Relaxed structures from a DFT study of these cases:
- an O vacancy with added S near the interface of amorphous HfO2 on amorphous SiO2
- an O vacancy near the interface of amorphous HfO2 on amorphous SiO2

They can include metastable forms and reference structures, such as a clean host or a free molecule. Learned potentials proposed many of the starting structures, and made any amorphous part.

A periodic cell (Hf40O149SSi35, charge +1, net moment 1 μB), relaxed in r2SCAN:
225
Lattice="11 0 0 0 11 0 0 0 24.3671" pbc="T T T"
O 7.012 3.621 0.088
Hf 8.046 7.306 0.108
Si 7.982 2.31 0.151
Hf 3.28 10.761 0.167
O 0.653 8.717 0.432
O 1.183 3.214 0.526
Hf 4.326 7.62 0.83
O 7.018 1.195 0.914
O 9.311 2.736 1.02
Hf 10.61 4.611 1.099
O 1.613 0.231 1.2
O 6.248 7.993 1.203
Hf 10.796 10.356 1.302
O 8.748 5.763 1.402
O 9.024 8.651 1.394
Hf 7.257 10.012 1.481
O 3.966 0.852 1.825
O 3.353 9.216 1.928
O 9.009 0.083 1.986
Hf 2.2 2.055 2.017
O 0.679 5.851 2.252
O 4.207 3.365 2.411
O 3.494 6.694 2.433
Hf 5.664 1.922 2.564
O 0.188 1.378 2.873
O 7.383 2.971 2.934
O 0.268 9.107 2.936
O 5.816 10.707 2.896
Hf 9.25 1.848 3.054
Hf 7.937 4.934 3.148
O 9.853 4.086 3.171
Hf 1.73 7.651 3.222
O 7.564 9.097 3.326
O 1.563 3.431 3.356
Hf 9.392 8.271 3.395
Hf 3.759 10.427 3.501
Hf 4.06 5.05 3.563
O 6.012 5.49 3.594
O 2.553 0.96 3.881
O 8.419 6.639 4.226
Hf 0.447 4.966 4.262
O 8.182 0.571 4.36
O 0.006 7.106 4.391
O 5.334 1.59 4.491
O 2.26 5.936 4.544
O 2.807 8.71 4.575
Hf 6.685 10.097 4.821
Hf 1.133 1.925 4.945
O 10.042 2.257 5.086
O 3.985 3.869 5.224
O 7.731 4.407 5.33
O 9.347 9.091 5.3
O 4.683 10.167 5.287
O 6.165 8.177 5.513
O 4.496 6.317 5.571
O 0.346 0.116 5.732
Hf 6.617 6.173 5.652
O 1.387 3.819 5.763
Hf 9.279 0.257 6.025
O 10.25 5.273 5.955
Hf 4.447 2.124 6.176
Hf 9.944 7.296 6.195
Hf 4.233 8.314 6.186
Hf 9.157 3.579 6.471
Hf 2.848 5.147 6.505
O 2.456 1.476 6.563
O 7.343 10.607 6.682
O 8.117 6.914 6.932
O 8.521 1.779 7.12
O 0.529 8.151 7.097
O 6.072 2.743 7.271
Hf 0.851 10.167 7.397
O 4.91 0.575 7.547
O 3.3 6.967 7.632
O 3.533 3.599 7.738
O 6.124 5.566 7.66
O 0.023 3.066 7.816
O 9.864 10.366 7.848
O 1.264 5.565 7.873
O 2.654 9.545 8.05
Hf 6.908 0.964 8.13
O 4.974 8.748 8.098
O 8.867 4.356 8.309
Hf 1.858 2.316 8.393
Hf 1.625 7.396 8.742
Hf 5.404 3.932 8.828
Hf 7.809 6.123 8.802
O 0.871 0.6 8.851
O 9.782 6.676 9.014
Hf 4.198 10.529 9.01
Hf 10.812 4.645 9.053
O 3.385 1.479 9.515
Hf 4.743 7.285 9.481
O 6.246 10.499 9.532
O 8.478 1.177 9.624
O 4.286 5.371 9.591
O 0.436 8.96 9.686
O 6.784 7.523 9.817
O 5.984 2.268 9.941
Hf 10.126 10.916 9.854
O 7.006 4.618 9.987
O 1.346 3.458 10.056
O 0.76 6.15 10.319
O 2.896 7.426 10.397
Hf 8.006 2.938 10.566
O 9.048 9.31 10.656
O 9.849 3.807 10.78
Hf 10.309 7.635 10.77
Hf 7.046 9.349 10.944
O 4.975 8.564 11.211
O 3.948 10.792 11.216
O 10.675 1.068 11.347
Hf 4.101 1.886 11.406
Hf 0.38 2.847 11.722
S 4.135 4.416 11.708
O 8.783 6.633 11.658
Hf 2.136 6.079 11.937
Si 4.125 9.536 12.23
O 7.249 10.869 12.166
O 2.304 1.881 12.407
O 7.779 2.467 12.402
O 0.528 7.384 12.485
O 5.375 1.589 12.847
O 0.918 4.61 12.877
O 7.105 8.168 12.9
O 2.696 9.191 12.892
Si 6.945 1.212 13.014
Si 8.261 7.001 13.124
O 3.183 6.567 13.536
O 5.136 9.77 13.486
Si 1.703 1.574 13.925
O 0.383 2.533 13.881
O 7.627 5.818 13.99
O 9.438 7.75 13.953
O 1.284 0.036 14.064
Si 0.014 7.387 14.066
Si 6.185 8.752 14.178
Si 1.968 9.599 14.306
O 7.418 1.016 14.544
O 9.514 4.124 14.452
Si 0.159 4.333 14.475
O 5.412 7.468 14.728
O 4.827 4.846 14.796
O 0.271 5.993 14.769
Si 4.211 6.359 14.752
O 0.81 8.589 14.756
O 2.801 1.966 15.001
Si 8.274 4.884 15.163
O 7.224 9.475 15.168
O 3.057 9.626 15.478
Si 7.787 10.94 15.671
O 7.086 3.957 15.765
O 0.66 3.911 15.982
Si 5.49 4.017 16.047
O 9.357 10.993 16.089
O 4.953 2.502 16.237
O 3.475 6.567 16.178
O 8.801 5.83 16.371
Si 3.447 1.985 16.491
O 0.44 1.4 16.901
Si 3.462 9.977 16.996
O 7.04 0.292 17.052
O 3.304 0.562 17.213
Si 0.954 2.937 17.227
O 5.026 9.71 17.161
Si 10.082 0.642 17.401
O 2.562 2.973 17.412
O 4.98 4.767 17.407
Si 4.248 6.209 17.558
O 5.474 7.222 17.772
Si 8.978 5.801 17.975
Si 6.241 10.301 18.02
O 2.658 9.083 18.06
O 9.199 1.781 18.157
O 10.342 6.546 18.419
O 8.836 4.296 18.508
O 7.122 9.035 18.514
O 10.332 10.512 18.539
O 0.253 3.352 18.63
O 3.191 6.496 18.741
O 7.812 6.551 18.753
Si 6.599 7.546 18.863
Si 9.701 3.059 19.023
Si 2.668 7.966 19.236
O 5.84 0.124 19.348
Si 10.686 7.261 19.831
O 1.182 7.824 19.762
Si 9.798 10.171 20.042
O 9.768 8.561 20.175
O 8.317 10.749 20.331
O 6.005 7.356 20.351
O 3.639 8.473 20.448
Si 6.857 0.384 20.577
O 9.485 2.825 20.616
O 7.002 1.971 20.787
O 10.511 6.159 21.018
O 10.781 10.882 21.126
Si 4.704 7.566 21.276
Si 8.179 2.756 21.573
O 3.933 6.208 21.682
O 6.174 10.729 21.887
O 7.654 4.23 21.962
O 0.927 1.863 22.524
Si 0.344 0.33 22.567
Si 10.668 6.542 22.592
O 1.034 7.477 22.56
O 5.304 8.328 22.597
O 2.521 4.099 22.744
O 5.115 4.154 22.761
Si 3.809 5.107 22.879
O 1.652 10.283 22.862
O 8.433 1.965 22.987
O 9.398 7.383 23.081
Si 6.103 9.665 23.068
Si 6.62 4.559 23.173
Si 1.918 2.768 23.448
Si 1.516 8.696 23.47
O 10.796 5.301 23.637
O 6.75 6.086 23.595
O 10.389 0.065 23.817
O 7.518 9.339 23.78
O 3.095 8.672 23.866
O 3.067 1.756 24.007
O 3.839 5.939 24.258
O 5.262 10.258 24.343

A periodic cell (Hf40O149SSi35), relaxed in r2SCAN:
225
Lattice="11 0 0 0 11 0 0 0 24.3671" pbc="T T T"
O 7.043 3.645 0.092
Hf 8.03 7.359 0.12
Si 8.037 2.343 0.157
Hf 3.24 10.732 0.265
O 0.759 8.61 0.468
O 1.148 3.273 0.553
O 7.086 1.2 0.89
Hf 4.33 7.6 0.916
O 9.355 2.795 1.027
Hf 10.603 4.686 1.125
O 6.252 8.052 1.248
Hf 10.783 10.217 1.234
O 1.514 0.254 1.318
O 8.72 5.745 1.292
O 9.051 8.669 1.439
Hf 7.347 10.088 1.522
O 3.948 0.853 1.861
O 3.4 9.27 1.895
O 9.154 0.178 1.997
Hf 2.248 2.162 2.057
O 4.239 3.304 2.339
O 0.562 6.01 2.312
O 3.411 6.726 2.476
Hf 5.704 1.912 2.574
O 7.437 2.934 2.889
O 5.861 10.793 2.872
O 0.329 1.8 3.048
Hf 7.815 4.927 2.984
O 0.237 9.133 2.988
Hf 9.335 1.94 3.101
O 9.822 4.189 3.184
O 1.897 3.821 3.255
Hf 1.688 7.683 3.284
O 5.878 5.457 3.395
O 7.683 9.286 3.38
Hf 3.82 4.936 3.501
Hf 9.411 8.303 3.549
Hf 3.711 10.5 3.52
O 2.61 1.123 3.942
O 8.248 6.67 3.989
Hf 0.371 5.101 4.318
O 8.303 0.649 4.4
O 5.483 1.712 4.546
O 2.78 8.849 4.505
O 2.221 6.076 4.621
O 10.953 7.161 4.575
Hf 6.707 10.266 4.844
Hf 1.151 2.061 5.032
O 10.008 2.419 5.188
O 7.549 4.461 5.199
O 4.714 10.306 5.212
O 3.974 3.97 5.274
Hf 6.562 6.366 5.316
O 6.175 8.33 5.334
O 9.318 8.979 5.499
O 0.347 0.253 5.687
O 1.33 3.961 5.724
O 4.57 6.396 5.652
O 10.116 5.331 5.995
Hf 9.284 0.425 6.156
Hf 4.548 2.245 6.223
Hf 4.204 8.479 6.176
Hf 8.914 3.718 6.407
Hf 9.894 7.312 6.54
O 2.544 1.714 6.582
Hf 2.852 5.276 6.556
O 7.396 10.691 6.713
O 7.86 6.679 6.928
O 8.46 1.904 7.206
O 0.598 8.2 7.223
O 2.949 9.916 7.184
Hf 1.007 10.189 7.216
O 4.987 0.682 7.496
O 6.056 2.938 7.471
O 3.231 7.101 7.552
O 9.978 10.439 7.836
O 0.147 2.973 7.901
O 3.504 3.798 7.918
O 1.24 5.61 7.87
O 5.142 8.817 7.931
Hf 6.867 1.008 8.233
O 8.905 4.416 8.289
Hf 1.965 2.305 8.489
O 5.596 5.776 8.46
O 1.156 0.429 8.811
Hf 7.692 6.089 8.91
O 9.682 6.839 8.865
Hf 1.708 7.419 8.919
Hf 4.09 10.502 8.922
Hf 10.839 4.596 9.001
Hf 5.263 3.869 9.142
Hf 4.761 7.468 9.372
O 3.106 8.847 9.525
O 3.539 1.516 9.562
O 6.144 10.5 9.552
O 8.528 1.046 9.674
O 6.848 7.661 9.791
O 0.432 8.909 9.822
Hf 10.24 10.767 9.828
O 6.099 2.161 10.029
O 7.084 4.49 10.039
O 1.417 3.496 10.143
O 3.115 6.494 10.215
O 0.65 6.115 10.3
Hf 8.063 2.799 10.633
O 9.891 3.703 10.749
O 9.043 9.285 10.684
Hf 10.266 7.574 10.79
Hf 7.031 9.393 10.949
O 10.801 0.956 11.284
O 5.021 8.416 11.298
O 4.032 10.734 11.283
Hf 4.171 1.768 11.537
S 4.26 4.23 11.474
O 8.712 6.488 11.55
Hf 0.398 2.747 11.717
Hf 2.186 5.755 11.844
Si 4.161 9.438 12.234
O 7.29 10.848 12.241
O 2.329 1.796 12.442
O 0.621 7.221 12.428
O 7.873 2.409 12.5
O 0.92 4.444 12.905
O 7.154 8.104 12.882
O 2.735 9.067 12.89
O 5.446 1.557 12.999
Si 8.268 6.897 13.039
Si 7.01 1.173 13.114
O 3.223 6.365 13.423
O 5.163 9.688 13.513
O 9.511 7.642 13.776
Si 1.702 1.464 13.938
O 0.362 2.39 13.9
O 7.671 5.73 13.954
Si 0.083 7.253 13.98
O 1.314 10.918 14.073
Si 6.217 8.65 14.156
Si 2.001 9.478 14.29
O 9.523 4.006 14.493
Si 0.165 4.213 14.48
O 7.49 0.933 14.636
O 0.26 5.879 14.746
Si 4.235 6.227 14.658
O 5.434 7.345 14.658
O 0.845 8.455 14.719
O 4.859 4.721 14.754
O 2.799 1.879 15.014
Si 8.292 4.814 15.153
O 7.254 9.354 15.18
O 3.087 9.525 15.473
Si 7.841 10.802 15.706
O 7.109 3.89 15.769
O 0.707 3.826 15.979
Si 5.509 3.922 16.021
O 3.496 6.465 16.089
O 9.417 10.87 16.115
O 4.982 2.404 16.234
O 8.8 5.795 16.346
Si 3.472 1.899 16.486
O 0.481 1.33 16.902
Si 3.474 9.897 16.987
O 7.125 0.13 17.108
O 3.311 0.478 17.209
Si 1.001 2.863 17.227
O 5.036 9.649 17.212
Si 10.132 0.566 17.405
O 2.607 2.894 17.421
O 4.984 4.687 17.368
Si 4.25 6.131 17.485
O 5.476 7.144 17.729
Si 8.98 5.747 17.948
O 2.642 9.003 18.029
Si 6.254 10.214 18.082
O 9.255 1.706 18.176
O 8.882 4.227 18.448
O 10.325 6.511 18.417
O 10.408 10.447 18.546
O 0.302 3.292 18.627
O 3.188 6.417 18.669
O 7.797 6.454 18.739
O 7.062 8.934 18.654
Si 6.559 7.417 18.879
Si 9.747 3.011 19.01
Si 2.676 7.88 19.194
O 5.892 0.126 19.363
O 1.2 7.728 19.746
Si 10.687 7.219 19.828
Si 9.86 10.143 20.046
O 9.8 8.535 20.187
O 5.945 7.122 20.34
O 8.391 10.759 20.317
O 3.663 8.405 20.386
Si 6.934 0.409 20.568
O 9.54 2.85 20.614
O 7.082 2 20.757
O 10.482 6.142 21.033
O 10.875 10.846 21.109
Si 4.703 7.529 21.281
Si 8.233 2.79 21.572
O 3.875 6.241 21.792
O 6.277 10.802 21.901
O 7.686 4.258 21.967
O 1.019 7.507 22.513
O 5.372 8.391 22.493
Si 0.383 0.286 22.573
O 0.932 1.831 22.577
Si 10.653 6.57 22.595
O 2.542 4.077 22.791
O 5.143 4.174 22.756
Si 3.821 5.095 22.949
O 1.699 10.258 22.926
O 8.496 2.01 22.99
O 9.395 7.425 23.095
Si 6.102 9.728 23.061
Si 6.646 4.589 23.176
Si 1.892 2.773 23.511
Si 1.587 8.639 23.475
O 6.749 6.122 23.592
O 10.823 5.351 23.65
O 7.497 9.39 23.826
O 10.375 10.946 23.758
O 3.158 8.592 23.863
O 3.01 1.774 24.139
O 5.194 10.346 24.255
O 3.885 5.881 24.355

A periodic cell (Hf40O149SSi35, charge +1, net moment 1 μB), relaxed in r2SCAN:
225
Lattice="11 0 0 0 11 0 0 0 24.3671" pbc="T T T"
O 7.004 3.689 0.07
Hf 8.03 7.364 0.105
Si 7.957 2.372 0.158
Hf 3.279 10.796 0.185
O 1.161 3.267 0.527
O 0.714 8.752 0.493
Hf 4.322 7.647 0.837
O 7.001 1.27 0.94
O 9.289 2.803 1.023
Hf 10.591 4.646 1.115
O 1.609 0.288 1.231
O 6.24 8.037 1.185
Hf 10.791 10.409 1.312
O 8.716 5.847 1.444
O 9.025 8.723 1.374
Hf 7.247 10.091 1.467
O 3.969 0.917 1.828
O 3.38 9.287 1.877
O 9.005 0.152 1.972
Hf 2.214 2.128 2.017
O 0.661 5.909 2.242
O 3.475 6.743 2.439
O 4.193 3.416 2.461
Hf 5.656 1.981 2.629
O 0.17 1.471 2.886
O 5.81 10.79 2.904
O 7.374 3.051 2.953
O 0.222 9.173 2.952
Hf 9.23 1.913 3.057
O 9.83 4.152 3.184
Hf 7.914 5.011 3.179
Hf 1.675 7.692 3.174
O 7.539 9.151 3.289
O 1.552 3.512 3.351
Hf 9.355 8.325 3.377
Hf 3.729 10.485 3.475
Hf 4.04 5.118 3.611
O 6.001 5.548 3.614
O 2.546 1.038 3.88
O 8.16 0.629 4.341
Hf 0.417 5.035 4.269
O 8.391 6.702 4.296
O 10.966 7.158 4.369
O 2.764 8.786 4.481
O 5.361 1.683 4.567
O 2.227 6.011 4.553
Hf 6.671 10.133 4.815
Hf 1.112 2.015 4.92
O 9.993 2.344 5.118
O 4.677 10.215 5.225
O 3.922 3.898 5.265
O 9.29 9.143 5.283
O 7.668 4.467 5.41
O 4.492 6.325 5.545
O 6.158 8.209 5.451
O 0.275 0.201 5.619
Hf 6.573 6.247 5.698
O 1.315 3.894 5.762
Hf 9.206 0.371 6.038
O 10.211 5.335 5.961
Hf 4.156 8.39 6.118
Hf 9.879 7.353 6.161
Hf 4.447 2.182 6.252
Hf 9.121 3.651 6.504
Hf 2.802 5.18 6.512
O 2.419 1.58 6.56
O 7.306 10.68 6.679
O 8.115 6.888 7.024
O 8.424 1.866 7.149
O 0.472 8.183 7.094
Hf 0.863 10.225 7.199
O 2.762 9.662 7.433
O 5.974 2.869 7.454
O 3.275 7 7.512
O 4.876 0.593 7.554
O 3.469 3.673 7.845
O 9.855 10.393 7.773
O 0.059 3.08 7.898
O 1.256 5.608 7.901
O 5.974 5.759 7.895
O 5.096 8.784 7.907
Hf 6.804 0.988 8.182
Hf 1.882 2.288 8.437
O 8.915 4.362 8.389
O 0.918 0.52 8.749
Hf 1.681 7.523 8.666
Hf 7.869 6.113 8.899
Hf 5.258 4.043 9.026
Hf 4.082 10.36 8.953
Hf 10.901 4.654 9.11
O 9.876 6.606 9.197
Hf 4.885 7.36 9.32
O 3.35 1.36 9.531
O 8.442 1.14 9.64
O 6.157 10.468 9.561
O 3.192 8.446 9.713
O 0.44 9 9.68
O 4.046 5.587 9.792
O 6.903 7.613 9.778
Hf 10.134 10.823 9.76
O 5.933 2.278 10.017
O 6.984 4.633 10.046
O 1.386 3.485 10.155
O 1.125 6.347 10.342
Hf 8.015 2.923 10.556
O 9.089 9.27 10.68
O 9.882 3.754 10.834
Hf 10.428 7.65 10.848
Hf 7.063 9.356 10.968
O 4.021 10.664 11.221
O 10.743 0.954 11.26
O 5.094 8.357 11.304
Hf 4.17 1.728 11.39
Hf 0.365 2.698 11.742
S 4.232 4.278 11.708
O 8.886 6.612 11.698
Hf 2.117 5.735 12.051
Si 4.188 9.386 12.204
O 7.326 10.859 12.195
O 2.332 1.802 12.406
O 7.822 2.448 12.401
O 0.589 7.195 12.564
O 5.422 1.537 12.877
O 7.218 8.15 12.933
O 2.758 9.036 12.874
Si 6.999 1.194 13.038
O 0.936 4.456 12.97
Si 8.346 6.966 13.16
O 3.217 6.434 13.511
O 5.185 9.71 13.464
Si 1.743 1.464 13.919
O 0.385 2.388 13.902
O 7.697 5.766 14.001
O 9.523 7.675 14.029
O 1.364 10.912 14.044
Si 0.085 7.261 14.14
Si 6.234 8.703 14.168
Si 2.055 9.475 14.29
O 9.522 4.014 14.526
O 7.471 0.995 14.571
Si 0.155 4.194 14.569
Si 4.265 6.286 14.727
O 5.456 7.398 14.674
O 4.874 4.773 14.789
O 0.308 5.855 14.843
O 0.92 8.46 14.793
O 2.814 1.899 15.005
Si 8.298 4.839 15.201
O 7.235 9.438 15.19
O 3.162 9.542 15.444
Si 7.806 10.899 15.691
O 7.112 3.919 15.806
O 0.678 3.769 16.048
Si 5.512 3.95 16.055
O 9.374 10.942 16.12
O 4.99 2.429 16.217
O 3.535 6.522 16.153
O 8.827 5.801 16.396
Si 3.491 1.906 16.481
O 0.492 1.283 16.963
Si 3.503 9.893 16.978
O 7.046 0.234 17.069
O 3.361 0.477 17.186
O 5.052 9.603 17.223
Si 1.011 2.81 17.295
Si 10.104 0.568 17.437
O 2.619 2.871 17.439
O 4.966 4.686 17.406
Si 4.291 6.156 17.543
O 5.56 7.116 17.75
Si 9.028 5.764 17.999
O 2.632 9.021 18.005
Si 6.271 10.232 18.048
O 9.244 1.725 18.197
O 10.384 6.53 18.436
O 8.932 4.247 18.499
O 7.16 8.97 18.541
O 10.33 10.432 18.567
O 0.326 3.244 18.697
O 3.233 6.471 18.719
O 7.865 6.485 18.811
Si 6.64 7.475 18.878
Si 9.757 3.004 19.058
Si 2.691 7.936 19.208
O 5.871 0.08 19.358
O 1.224 7.779 19.784
Si 10.721 7.238 19.855
Si 9.811 10.138 20.082
O 9.806 8.53 20.229
O 6.007 7.292 20.349
O 3.682 8.489 20.381
O 8.33 10.712 20.373
Si 6.881 0.391 20.579
O 7.045 1.982 20.74
O 9.518 2.816 20.652
O 10.533 6.145 21.047
O 10.803 10.885 21.135
Si 4.713 7.588 21.26
Si 8.186 2.77 21.574
O 3.896 6.268 21.7
O 7.656 4.249 21.935
O 6.175 10.812 21.907
O 0.927 1.889 22.532
O 5.321 8.39 22.549
Si 0.354 0.352 22.575
Si 10.654 6.577 22.611
O 1.016 7.518 22.589
O 2.514 4.137 22.747
O 5.116 4.209 22.721
Si 3.803 5.146 22.879
O 1.663 10.315 22.892
O 8.405 1.992 23
Si 6.622 4.61 23.14
O 9.39 7.433 23.08
Si 6.098 9.721 23.061
Si 1.905 2.811 23.457
O 6.766 6.139 23.549
Si 1.532 8.722 23.497
O 10.764 5.342 23.662
O 10.389 0.079 23.814
O 3.12 8.69 23.845
O 7.512 9.395 23.775
O 3.051 1.811 24.041
O 3.852 5.956 24.27
O 5.261 10.317 24.334

A periodic cell (Hf40O149SSi35, charge +1, net moment 1 μB), relaxed in r2SCAN:
225
Lattice="11 0 0 0 11 0 0 0 24.3671" pbc="T T T"
O 7.037 3.628 0.116
Hf 8.031 7.342 0.108
Si 8.031 2.326 0.164
Hf 3.233 10.718 0.252
O 0.737 8.6 0.45
O 1.155 3.262 0.552
O 7.079 1.183 0.904
Hf 4.333 7.588 0.896
O 9.352 2.778 1.032
Hf 10.608 4.671 1.115
Hf 10.779 10.21 1.22
O 1.519 0.235 1.312
O 8.727 5.734 1.298
O 6.253 8.038 1.252
O 9.046 8.652 1.434
Hf 7.329 10.058 1.517
O 3.945 0.831 1.857
O 3.366 9.234 1.91
O 9.144 0.152 1.999
Hf 2.245 2.137 2.042
O 4.239 3.289 2.339
O 0.579 5.986 2.312
O 3.429 6.695 2.468
Hf 5.704 1.891 2.552
O 7.431 2.923 2.899
O 5.842 10.758 2.873
O 0.322 1.764 3.031
Hf 7.831 4.911 2.982
O 0.246 9.111 2.971
Hf 9.328 1.917 3.087
O 9.826 4.173 3.187
O 1.887 3.769 3.286
Hf 1.707 7.67 3.258
O 5.887 5.436 3.416
O 7.672 9.259 3.381
Hf 3.833 4.917 3.502
Hf 9.412 8.292 3.518
Hf 3.709 10.474 3.514
O 2.616 1.099 3.942
O 8.254 6.656 4.001
Hf 0.378 5.085 4.311
O 8.281 0.631 4.392
O 5.489 1.669 4.53
O 2.781 8.815 4.525
O 2.225 6.053 4.615
O 10.95 7.148 4.563
Hf 6.692 10.247 4.831
Hf 1.151 2.054 4.999
O 10.01 2.389 5.176
O 7.562 4.45 5.227
O 4.693 10.292 5.232
O 3.98 3.935 5.285
Hf 6.561 6.343 5.309
O 6.16 8.312 5.346
O 9.338 8.993 5.472
O 4.559 6.376 5.644
O 0.347 0.238 5.677
O 1.33 3.941 5.74
O 10.13 5.316 5.995
Hf 9.28 0.402 6.127
Hf 4.529 2.178 6.181
Hf 4.198 8.449 6.175
Hf 8.94 3.691 6.407
Hf 2.852 5.248 6.545
Hf 9.895 7.307 6.48
O 2.529 1.684 6.571
O 7.383 10.666 6.708
O 7.885 6.698 6.912
O 8.456 1.877 7.193
O 0.592 8.165 7.231
O 2.924 9.86 7.243
Hf 0.979 10.174 7.21
O 6.056 2.896 7.425
O 4.968 0.654 7.52
O 3.245 7.06 7.578
O 9.963 10.418 7.826
O 0.114 2.98 7.907
O 3.498 3.781 7.928
O 1.251 5.587 7.892
O 5.128 8.79 7.96
Hf 6.868 0.964 8.217
O 8.897 4.4 8.292
O 5.619 5.768 8.395
Hf 1.936 2.299 8.461
O 1.126 0.429 8.792
Hf 7.696 6.085 8.869
O 9.681 6.806 8.898
Hf 1.695 7.405 8.892
Hf 4.079 10.453 8.923
Hf 5.298 3.846 9.038
Hf 10.837 4.604 9.015
Hf 4.781 7.423 9.39
O 3.505 1.486 9.54
O 3.113 8.746 9.594
O 6.133 10.486 9.564
O 8.513 1.052 9.662
O 6.85 7.63 9.816
O 0.426 8.926 9.799
Hf 10.236 10.785 9.812
O 6.065 2.178 10.027
O 7.069 4.497 10.018
O 1.413 3.479 10.131
O 0.674 6.168 10.325
O 3.177 6.359 10.29
Hf 8.07 2.818 10.598
O 9.033 9.311 10.683
O 9.889 3.74 10.761
Hf 10.231 7.6 10.762
Hf 7.022 9.39 10.972
O 10.802 0.987 11.263
O 5.023 8.429 11.318
O 4.001 10.741 11.3
S 4.244 4.368 11.4
Hf 4.138 1.753 11.472
O 8.742 6.544 11.643
Hf 0.394 2.769 11.717
Hf 2.068 5.908 11.982
O 7.233 10.884 12.226
Si 4.151 9.441 12.255
O 2.342 1.859 12.441
O 7.886 2.434 12.466
O 0.543 7.288 12.483
O 5.435 1.675 12.926
O 0.925 4.487 12.913
O 7.142 8.145 12.923
O 2.723 9.054 12.904
Si 6.99 1.226 13.086
Si 8.254 6.939 13.118
O 3.217 6.406 13.494
O 5.141 9.73 13.529
Si 1.716 1.504 13.941
O 0.373 2.43 13.899
O 9.458 7.668 13.928
O 7.631 5.753 13.991
O 1.334 10.953 14.036
Si 0.031 7.307 14.063
Si 6.2 8.704 14.192
Si 1.996 9.509 14.305
O 9.518 4.051 14.48
Si 0.157 4.241 14.506
O 7.438 0.988 14.615
Si 4.242 6.268 14.724
O 5.423 7.399 14.703
O 4.867 4.76 14.782
O 0.287 5.909 14.764
O 0.826 8.51 14.756
O 2.804 1.904 15.024
Si 8.28 4.831 15.172
O 7.236 9.422 15.197
O 3.076 9.557 15.486
Si 7.813 10.878 15.706
O 7.109 3.894 15.786
O 0.682 3.844 16.002
Si 5.511 3.945 16.051
O 3.494 6.486 16.145
O 9.39 10.944 16.099
O 4.974 2.43 16.248
O 8.808 5.798 16.363
Si 3.466 1.922 16.506
O 0.473 1.348 16.918
Si 3.477 9.919 17.003
O 7.097 0.211 17.106
O 3.304 0.5 17.226
O 5.044 9.678 17.192
Si 0.989 2.88 17.251
Si 10.112 0.595 17.411
O 2.596 2.921 17.43
O 4.995 4.709 17.399
Si 4.256 6.149 17.538
O 5.473 7.174 17.76
Si 8.984 5.763 17.967
O 2.667 9.016 18.052
Si 6.255 10.252 18.069
O 9.243 1.734 18.187
O 10.336 6.524 18.415
O 8.874 4.251 18.483
O 10.366 10.455 18.534
O 0.293 3.309 18.649
O 7.093 8.973 18.603
O 3.195 6.431 18.721
O 7.804 6.487 18.745
Si 6.58 7.468 18.882
Si 9.737 3.028 19.033
Si 2.68 7.901 19.227
O 5.875 0.121 19.372
Si 10.687 7.231 19.829
O 1.194 7.761 19.754
Si 9.838 10.146 20.043
O 9.786 8.538 20.187
O 8.371 10.757 20.337
O 5.978 7.212 20.355
O 3.654 8.419 20.432
Si 6.911 0.399 20.584
O 9.526 2.844 20.633
O 7.059 1.989 20.782
O 10.486 6.139 21.023
O 10.862 10.849 21.099
Si 4.713 7.535 21.296
Si 8.218 2.777 21.586
O 3.913 6.214 21.767
O 6.242 10.775 21.907
O 7.679 4.245 21.99
O 1.028 7.484 22.51
O 5.357 8.361 22.55
Si 0.375 0.284 22.562
O 0.93 1.827 22.571
Si 10.658 6.553 22.587
O 2.538 4.069 22.782
O 5.136 4.145 22.781
Si 3.821 5.082 22.936
O 1.688 10.251 22.916
O 8.482 1.991 23.001
O 9.398 7.405 23.091
Si 6.096 9.71 23.078
Si 6.636 4.568 23.196
Si 1.893 2.764 23.501
Si 1.576 8.633 23.464
O 10.823 5.333 23.645
O 6.738 6.101 23.615
O 7.502 9.377 23.825
O 10.372 10.95 23.755
O 3.145 8.599 23.866
O 3.007 1.759 24.134
O 3.867 5.884 24.335
O 5.203 10.319 24.293
